DFT results

compound & space group & system & functional & remark & result \\
\hline
TiW$_{4}$ & C2/m & - & MACE-MPA-0 (machine-learned potential) & without LO-TO splitting & highest-frequency Γ mode without LO–TO splitting 283 cm^-1 \\
O'3-sodium nickel oxide(100) slab & C2/m & thickness t = 7.5 Å & optB88-vdW & doubtful: the cells may differ in a second way, such as a distortion that only some of them made, so their differences needn't come from the stated change & electron work function 5.89 eV \\
LaLuO$_{3}$ (lanthanum lutetium oxide) & P2$_{1}$/m & (010) face, thickness t = 7.5 Å & HSE06@PBE & - & E$_{vac}$ − E$_{VBM}$ 5.72 eV \\
tetragonal zirconia(100) slab & - & thickness t = 5.4 Å & r²SCAN & - & ⟨d$_{NN}$⟩ 2.068 Å; extent of the slab's atomic coordinates along the surface normal 3.853 Å; shortest interatomic distance d$_{min}$ 2.045 Å \\
tetragonal rutile vanadium dioxide & - & neutral O interstitial, 24-atom cell, O-rich growth conditions & GGA-PBE & doubtful: it includes the strain energy of another functional's geometry & defect formation energy 2.55 eV \\
TiSnSe4 & C2/m & sheet, 1 layer & MACE-MPA-0 (machine-learned potential) & doubtful: it includes the strain energy of another functional's geometry & ΔE$_{f}$ -0.68 eV per atom \\
Nb$_{2}$CrFe(110) slab & P4/mmm & thickness t = 8.6 Å & GGA-PBEsol & - & magnetic moment 0.33 μB per atom \\
ordered Hf$_{0.25}$Zr$_{0.25}$Ti$_{0.5}$N & I$\bar{4}$m2 & neutral N interstitial, 32-atom simulation cell & GGA-PBE & - & average DOS within approximately ±0.4 eV of the Fermi level 0.373 states/eV per atom \\
Li$_{2}$Si & R$\bar{3}$m & neutral Li monovacancy (11-fold site), 24-atom simulation cell & GGA-PBEsol & - & average DOS within approximately ±0.4 eV of the Fermi level 0.180 states/eV per atom \\
ordered In$_{0.5}$Ga$_{0.5}$N & P3m1 & C substituting for N (site 2 of 6), 1/18 substitution & GGA-PBE & - & lattice parameter along the a axis 3.396 Å; lattice parameter c 16.79 Å; average distance from the dopant site to its 4 nearest neighbors 2.100 Å; ΔV$_{atom}$/V$_{atom}$ 0.497 % \\
CrOBr (chromium oxybromide) & Pmmn & free-standing 2D crystal, 2 layers thick & r2SCAN+rVV10 & - & max. atomic spin moment m$_{s}$ 2.927 μB \\
C15 TaCo2 & Fd-3m & Nb substituting for Ta, 1 in 8 & LDA & - & average DOS within approximately ±0.4 eV of the Fermi level 1.484 states/eV per atom; max. atomic spin moment m$_{s}$ 0.001 μB \\